Computed values

Q: What does HSE06 on r2SCAN geometries give for an O atom (neighbours Zn at 2.06 Å (which has 4 O), In at 2.09 Å (6 O), In at 2.22 Å (5 O), In at 2.29 Å (7 O); 3.32 Å from the defect) at an O vacancy (charge +1; the missing O was bonded to 1 In and 2 Zn; nearest metals In at 2.0 Å, Zn at 2.1 Å, Zn at 2.2 Å, In at 3.3 Å and Ga at 3.5 Å) in amorphous 3:1:2 indium-gallium-zinc oxide (remark: not checked against measurements; a learned potential made the glass; this form is never the stable one in HSE06)?
A: The ¹⁷O isotropic hfcc is -29.6 MHz, the smallest-magnitude principal component of the oxygen-17 hyperfine interaction is -21.6 MHz, the principal value of A(¹⁷O) with the second-largest magnitude is -21.8 MHz and the principal ¹⁷O HFCC (largest in magnitude) is -45.2 MHz.

Q: What does ωB97M-V//r2SCAN+rVV10 give for MeSO3H adsorbed on amorphous Si2N2O with 1.7 NH2, 3.4 OH and 3.4 NH per nm² (coverage 0.85 per nm², reacted: split into CH3SO3 (unbound) and H (on N), 1 O-H bond opened) (remark: not checked against measurements; one small patch, and a learned potential made the glass; the surface is metastable, as it has a lower form; other products may be lower)?
A: The E<sub>ads</sub> for reactive adsorption from the gas phase (negative if exothermic) is -1.45 eV.

Task: estimate the transition-state theory on rev-vdW-DF2//r2SCAN+rVV10 result for the reaction Hf(NMe2)4 → Hf(NMe2)3* + NMe2* (Hf(NMe2)4 = tetrakis(dimethylamido)hafnium) at a full inhibitor layer of thiophene (bound by thiophene → C4H3S* + ½ H2; 4.7 per nm²), less one molecule per cell, on clean Cu(111) surface (10 Pa gas pressure, 1.48 nm² cell) (remark: not checked against measurements; a surface atom is drawn up, over an unknown barrier; an unconfirmed saddle; the inhibitors move aside, over an unknown barrier; with estimated vibrations).
Answer: log10 k<sub>fwd</sub> (k<sub>fwd</sub> in s⁻¹, adsorbed reactant) at 250 °C -10.3

Task: estimate the PBE0-D3(BJ)//ωB97X-D3(BJ) result for e + CHF<sub>2</sub>CH<sub>2</sub> → F + C<sub>2</sub>H<sub>3</sub>F+ + 2e (dissociative ionization, gas phase) (parent molecule: 2,2-difluoroethyl radical) (remark: not checked against measurements).
Answer: minimum energy thermochemically required for the reaction at 0 K 12.42 eV

Q: What does HSE06 give for a hydrogen interstitial in monoclinic ZrO<sub>2</sub> (#14) (net magnetization 0 μB (q = +1), 1 μB (q = 0)) (remark: one charge is never the lowest (negative U); from an extrapolated curve; such barriers missed their lab check, and real ones can be far lower)?
A: The electron capture barrier E<sub>b</sub> (classical, CCD, initial charge state q = +1) is 0.07 eV and the Marcus activation energy for electron capture by the defect in charge state +1 is 0.09 eV.

Q: What does PBEsol ΔSCF on r2SCAN+rVV10 geometries give for a surface Hf atom (bonded to 6 O, and to O of the adsorbate; 1.8 Å below the adsorbate-free surface's top heavy atom; one of 2 alike) beside reacted CO2 (turned into CHO3 (with OH from the slab, on Hf)) on hydroxylated monoclinic HfO2(-111), with 2.3 terminal OH and 2.3 bridging OH per nm² (coverage 0.76 per nm²) (remark: its lab check passed, but had no case like this; other products may be lower; less sure for a transition metal in a compound)?
A: The Hf 4f7/2 chemical shift referenced to the substrate's own Hf 4f7/2 line is 0.11 eV.

Task: estimate the HSE06-D3//r2SCAN+rVV10 result for Sn(NMe2)4 adsorbed on bare Ge(100), with buckled dimers (p(2×2)) (coverage 0.78 per nm², reacted: split into SnC6H18N3 (on Ge) and C2H6N (on Ge), 1 Sn-N bond opened) (remark: the same calculation in r2SCAN+rVV10 missed its lab check; other products may be lower).
Answer: E<sub>ads</sub> for reactive adsorption from the gas phase (negative if exothermic) -4.46 eV

Q: What does ωB97M-V/SMD//B3LYP-D4 give for the Si–N bond-breaking reaction between HF and Si(NH<sub>2</sub>)<sub>2</sub>-NH in the Si3N4 model ring Si(NH<sub>2</sub>)<sub>2</sub>NH(SiH<sub>2</sub>NH)<sub>3</sub> under aqueous conditions (associative attack at 1 molar etchant, with 3 more water molecules included explicitly) (remark: this method missed its lab check; probably overstates the barrier, as another protonated group would leave first; ωB97M-V's Si-N barriers are far below those from measured etch rates)?
A: The Gibbs free energy of activation ΔG‡ at 25 °C for the greatest climb from the reactants or any previously reached minimum is 62.3 kJ/mol and the base-10 logarithm of the per-bond Eyring rate in s⁻¹ at 25 °C and an etchant concentration of 1 mol L⁻¹ is 1.9.

Q: What does ωB97M-V/SMD//B3LYP-D4 give for the third transition state in the aqueous cleavage of the Si-Si bond of SiH3-SiH3 (a cluster model of silicon) by OH⁻ (3 further explicit waters, etchant at 1 mol/L, associative path; at this point: H transfer)?
A: The q<sub>IAO</sub>(central Si) is 1.01 e and the intrinsic atomic orbital (IAO) charge of the departing silicon is -0.09 e.

Task: estimate the a mean-field microkinetic model on optB88-vdW//rev-vdW-DF2 (worse than guessing on published processes) result for thermal atomic layer deposition of CoSi on the Co/Si-terminated (100) surface of CoSi by sequential exposure to Co(acac)2 and SiH<sub>3</sub>N(CH<sub>3</sub>)<sub>2</sub> (doses: 10 Pa for 2 s then 100 Pa for 10 s, with 5 s purges, acac: acetylacetonate) (remark: this model missed its lab check; growth from the precursor alone may be false; the model has no sink for the precursor's carbon, so any that stays limits growth; no growth of CoSi, with solid SiO2 favoured; that may be false, as this functional puts deposition too far uphill; not yet steady).
Answer: net number of Co atoms deposited per unit area per cycle at 100 °C 0.00 atoms/nm², net number of Si atoms deposited per unit area per cycle at 100 °C 0.00 atoms/nm², net number of Co atoms deposited per unit area per cycle at 300 °C 0.015 atoms/nm² and net number of Si atoms deposited per unit area per cycle at 300 °C 0.030 atoms/nm²

Q: What does r2SCAN give for a molybdenum interstitial in alpha-quartz GeO<sub>2</sub>?
A: The QTAIM charge of the Mo atom with the defect in the 0 charge state is 1.71 e, the QTAIM charge of the Mo atom with the defect in the -1 charge state is 1.57 e and the QTAIM charge of the Mo atom with the defect in the -2 charge state is 1.47 e.

Q: What does RPBE on r2SCAN geometries give for a neutral tungsten vacancy in WSi<sub>2</sub> (#139) (remark: not checked against measurements; may not be converged with the cell's size)?
A: The formation energy with μ_W = E<sub>bulk</sub>(W) is 2.83 eV.

Task: estimate the PBEsol result for Ca-doped SrTiO<sub>3</sub> perovskite (4 Ca replacing Sr per 8 f.u.) (one quasi-random cell, (110) film at +2% biaxial strain, space group P1, pseudocubic axes a ≤ b, single domain at 0 K and fixed strain) (remark: the same calculation in r2SCAN+rVV10 missed its lab check; the perovskite cell's tilts and polarity may come from its cation order; for one orientation of the dopants; the cell is polar, so this may be a frozen ferroelectric's response; omits the quantum motion that keeps real SrTiO3 non-polar).
Answer: mean static dielectric constant ε<sub>0</sub> 104, total (electronic + ionic) out-of-plane dielectric constant 92.3, static ε<sub>r</sub> (E ∥ a) 147, total (electronic + ionic) dielectric constant along b 43.0 and static ε<sub>r</sub> along c 122

Q: What does r2SCAN + Landauer transport give for Al substituting for Cu at the (211) twin boundary in θ-CuAl2 (boundary loaded with 1.36 solute atoms per nm²) (remark: this method missed its lab check on pure metals' clean boundaries; may include another fault beside the boundary; may not be converged)?
A: The impurity-induced excess boundary resistance (resistance × area) is 0.022 fΩ m², the specific resistance is 0.936 fΩ m², the mean electron reflection probability is 47.1 % and the Landauer conductance per unit cross-sectional area is 0.5031 ×10¹⁵ S/m².

Task: estimate the B3LYP-D4/C-PCM with no outer waters result for [Ru(NH<sub>3</sub>)<sub>6</sub>]2+ in water (six-coordinate octahedral, total spin 0).
Answer: r(N–H) for the most positive H 1.024 Å, zero-point energy (ZPE) 611.9 kJ/mol, harmonic Ru–ligand symmetric stretching frequency 417 cm⁻¹ and number of atoms coordinated to Ru 6

Task: estimate the transition-state theory on rev-vdW-DF2//r2SCAN+rVV10 (no better than guessing on published processes) result for the initial uptake of (1-ethyl-1,4-cyclohexadiene)(ethylbenzene)ruthenium after the inhibitor butanal (100 Pa; a layer with a one-molecule gap in each cell wherever it stays) on clean TiN(100) vs. a-SiO<sub>2</sub> with 4.1 OH/nm² (precursor supplied at 10 Pa) (remark: this method missed its lab check on sticking probabilities; first steps on ideal surfaces, not a film's selectivity; one patch of a glass that a learned potential made; the limits are for a further step that takes 1 s or no time; the reference surface relaxed to a lower form; the slab has a lower form; this approach missed its lab check on selectivity; uptake on SiO2 is rough; uptake on TiN(100) is rough).
Answer: lower bound of log10 of the TiN(100)-to-SiO<sub>2</sub> uptake-rate ratio at 150 °C -35.2, lower bound of log10 of the TiN(100)-to-SiO<sub>2</sub> uptake-rate ratio at 250 °C -28.5, lower bound of log10 of the TiN(100)-to-SiO<sub>2</sub> uptake-rate ratio at 350 °C -23.8, upper limit of log10 of the uptake rate on TiN(100) over that on SiO<sub>2</sub> at 150 °C -29.1, upper limit of log10 of the uptake rate on TiN(100) over that on SiO<sub>2</sub> at 250 °C -20.7 and upper limit of log10 of the uptake rate on TiN(100) over that on SiO<sub>2</sub> at 350 °C -16.6

Q: What does transition-state theory on r2SCAN+rVV10 give for Mo(CO)6 adsorbed on a full inhibitor layer of (dimethylamino)trimethylsilane (bound by SiMe3(NMe2) + H* → SiC3H9* + C2H7N; 2.7 per nm²), less one molecule per cell, on amorphous Al2O3 with 7.2 OH per nm² (1.11 nm² cell) (remark: not checked against measurements; one patch of a glass that a learned potential made; the slab has a lower form; with estimated vibrations)?
A: The E<sub>a</sub>(molecular desorption, 250 °C) in the Arrhenius rate law is 0.58 eV, the log10 of the prefactor of molecular desorption in s⁻¹ at 250 °C is 16.4, the log10 k<sub>des</sub> (k<sub>des</sub> in s⁻¹) for desorption of the intact molecule at 150 °C is 9.5, the log10 k<sub>des</sub> (k<sub>des</sub> in s⁻¹) for desorption of the intact molecule at 250 °C is 10.9 and the log10 k<sub>des</sub> (k<sub>des</sub> in s⁻¹) for desorption of the intact molecule at 350 °C is 11.7.

Q: What does r2SCAN+rVV10 give for the band of the In-F stretch of F bonded to two In (4 modes per cell) on fluorinated bixbyite In2O3(111), with 10.1 F per nm² (1.8 nm² surface cell) (remark: such values missed their lab check in r2SCAN+rVV10; one of several forms of this termination; noisy force constants; less sure, as it couples to atoms that were held)?
A: The min. harmonic freq. in the band is 404 cm⁻¹, the ν̃_harm of the band's highest-wavenumber component is 452 cm⁻¹, the harmonic frequency ω seen with the IR field perpendicular to the surface plane is 427 cm⁻¹ and the harmonic IR band position for light polarized parallel to the surface is 433 cm⁻¹.

Task: estimate the r2SCAN-D4//PBE0-D3(BJ) result for the gas-phase reaction Hf(NMe2)3(OiPr) → Hf(NMe2)3 + OiPr (remark: not checked against measurements).
Answer: bond dissociation enthalpy (BDE) at 298 K 487.5 kJ/mol

Q: What does LAK on r2SCAN geometries give for an In atom (bonded to 6 O; 3.32 Å from the defect) at interstitial H (charge -1; as a hydroxyl; nearest metals Ga at 2.5 Å, Ga at 2.6 Å, In at 2.8 Å, Ga at 3.1 Å and Ga at 3.1 Å) in amorphous 2:1:1 indium-gallium-zinc oxide (remark: such values missed their lab check, which had only other elements; a learned potential made the glass; it may ionize in a larger cell; metals trap two of the electrons, and in HSE06 such forms are almost never as stable as charge +1; includes a lasting rearrangement of the glass; the sign means little, as η is near 1)?
A: The C_Q (e²qQ/h) of ¹¹⁵In is 65 MHz.

Q: What does ωB97M-V//ωB97X-D3(BJ) give for the gas-phase dissociation Mo(allyl)3 → Mo(allyl)2 + allyl (remark: not checked against measurements; a ground state's spin is unsure)?
A: The 0 K bond dissociation energy is 2.69 eV.

Q: What does HISS give for Sb on Si's site in β-Si3N4 (P63/m) (net spin 1 μB at charge -2 and 0 μB at charge -3) (remark: it has rearranged away from the named sites; this method missed its lab check)?
A: The charge-state transition level (-2/-3) referenced to the VBM is 5.82 eV and the charge-state transition level (-2/-3) under the CBM is 0.81 eV.

Q: What does ωB97X-D3(BJ) give for the homogeneous gas reaction in which Ti(CH<sub>3</sub>)Cl<sub>3</sub> and SiH<sub>2</sub>Cl<sub>2</sub> swap ligands to yield TiCl<sub>4</sub> and SiH<sub>2</sub>ClCH<sub>3</sub>?
A: The 298 K reaction entropy at 1 bar is -11.4 J/(mol K) and the ΣZPE(products) − ΣZPE(reactants) is 4.0 kJ/mol.

Q: What does CCSD(T)//ωB97X-D3(BJ) give for dissociative electron attachment to gas-phase S(O)H<sub>2</sub> yielding H⁻ and S(O)H (remark: not checked against measurements)?
A: The minimum energy thermochemically required for the reaction at 0 K is 1.69 eV.

Q: What does r2SCAN+rVV10//rev-vdW-DF2 give for the transfer of one oxygen atom from adsorbed MoO(NH)(OH)Cl to the Mo/N-terminated β-Mo<sub>2</sub>N(001) surface to leave adsorbed Mo(NH)(OH)Cl (remark: this method puts whole depositions too far uphill)?
A: The reaction energy with each species adsorbed separately is 1.00 eV.

Task: estimate the harmonic transition-state theory on optB88-vdW//rev-vdW-DF2 result for the decomposition of adsorbed Mo(N(CH<sub>3</sub>)<sub>2</sub>)4 to adsorbed Mo(CH<sub>3</sub>NCH<sub>2</sub>)(N(CH<sub>3</sub>)<sub>2</sub>)3 and adsorbed H on molybdenum (110) precovered with 9.1 carbon atoms per square nanometer (supercell area of 1.75 nm²) (remark: the same calculation in rev-vdW-DF2 missed its lab check on clean surfaces' barriers; the surface itself rearranges; the layer rearranges into a lower form than its reference; the layer has a lower arrangement that the search missed; counts from the reactant's rearranged layer; may include a further rebuilding of the surface).
Answer: 300 °C reverse rate constant per site at unit coverages, log10(k/s⁻¹) -2.5

Task: estimate the r2SCAN result for an O atom (bonded to 3 Ga and 1 Zn; 2.79 Å from the defect) at an O vacancy holding two H (charge 0; as two H on metals; the missing O was bonded to 1 Ga and 3 Zn; nearest metals Ga at 1.8 Å, Zn at 2.0 Å, Zn at 2.2 Å, Zn at 2.2 Å and Ga at 3.0 Å) in amorphous 1:3:2 indium-gallium-zinc oxide (remark: not checked against measurements; a learned potential made the glass; with the core hole its sign may differ).
Answer: O 1s binding energy shift without final-state effects, relative to the O average in the defect-free film 0.88 eV and change in the atom's initial-state O 1s binding energy on introducing the defect 0.04 eV

Q: What does ωB97M-V//ωB97X-D3(BJ) give for the gas-phase dissociation SnF4(py)⁻ → SnF3(py) + F⁻ (py: pyridine) (remark: not checked against measurements)?
A: The E<sub>diss</sub> at 0 K is 2.89 eV.

Task: estimate the r2SCAN+rVV10//rev-vdW-DF2 result for CCHCHCHCHC_ads on ruthenium (0001) (remark: the same calculation in rev-vdW-DF2 missed its lab check).
Answer: formation energy ΔE<sub>f</sub> with respect to gaseous CH<sub>4</sub> and H<sub>2</sub> 5.47 eV

Task: estimate the LC-ωPBE-D3(BJ)/SMD//B3LYP-D4 result for the HF<sub>2</sub>⁻-induced splitting of the Si–N bond of the water-solvated silicon nitride cluster Si(NH<sub>2</sub>)<sub>3</sub>-N(SiH<sub>3</sub>)<sub>2</sub> (associative attack at 1 molar etchant, with 3 more water molecules included explicitly) (remark: this method missed its lab check).
Answer: G<sub>rel</sub> of the reactant complex (RC) at 25 °C, with the infinitely separated reactants set to zero 21.2 kJ/mol, G<sub>rel</sub> of the 1st TS (forming Si–F bond, 25 °C, zero at separated reactants) 39.6 kJ/mol, free energy of the adduct intermediate relative to the isolated reactants at 25 °C -7.6 kJ/mol, Gibbs free energy ΔG at 25 °C of the second transition state, in which the Si–N bond breaks and H is transferred, referenced to infinitely separated reactants 85.8 kJ/mol and relative Gibbs energy of the post-reaction complex (25 °C, separated reactants as zero) -18.2 kJ/mol

Task: estimate the transition-state theory on optB88-vdW//r2SCAN+rVV10 result for the reaction MoO2Cl2 → MoO2Cl2* (in which the surface's O-Si bond parts) at a full inhibitor layer of (dimethylamino)trimethylsilane (bound by SiMe3(NMe2) → SiC3H9* + C2H6N*; 0.7 per nm²) on dehydrated a-SiO<sub>2</sub> (1.4 free OH nm⁻², strained and exposed Si) (10 Pa gas pressure, 1.45 nm² cell) (remark: not checked against measurements; an unconfirmed saddle; one patch of a glass that a learned potential made; the slab has a lower form; with estimated vibrations).
Answer: Arrhenius activation energy at 400 °C, relative to the adsorbed state 0.94 eV, log10 k<sub>fwd</sub> (k<sub>fwd</sub> in s⁻¹, adsorbed reactant) at 400 °C 5.3, log10 of the back-reaction rate constant in s⁻¹ at 400 °C 1.8 and log10 of the forward rate per site in s⁻¹ at 400 °C, ignoring the reverse reaction -0.6

Q: What does r2SCAN give for an In atom (neighbours O at 2.08, 2.13, 2.15, 2.15, 2.26 and 2.37 Å; nearest metal Zn at 3.03 Å; 3.13 Å from the defect) at interstitial H (charge 0; as H on metal; nearest metals Zn at 1.7 Å, In at 2.5 Å, Zn at 3.1 Å, In at 3.1 Å and In at 3.3 Å) in amorphous 5:1:6 indium-gallium-zinc oxide (remark: a learned potential made the glass; the structure isn't a minimum in HSE06; this method's Ga and In couplings were 30 to 70% too small in two measured radicals; the isotropic part lacks core polarization; this form is never the stable one in HSE06)?
A: The isotropic part of the ¹¹⁵In hyperfine tensor is -45.2 MHz, the ¹¹⁵In A-tensor principal value (smallest by absolute value) is -44.0 MHz, the ¹¹⁵In hyperfine interaction along the principal axis of second-strongest coupling is -44.7 MHz and the ¹¹⁵In hyperfine interaction along the principal axis of strongest coupling is -46.8 MHz.